Calculated properties

LDA (VWN) predicts that SnAlMn$_6$C$_2$ (#123) has a magnetic moment of 0.67 μB per atom.
r2SCAN predicts that CrAg$_2$O$_2$F (#12) has a magnetic moment of 0.50 μB per atom.
PBE predicts that InNi$_{21}$FeSi$_6$ (#216) has a magnetic moment of 0.14 μB per atom.
MS2 predicts that D03 GaFe$_3$ has a magnetic moment of 1.64 μB per atom.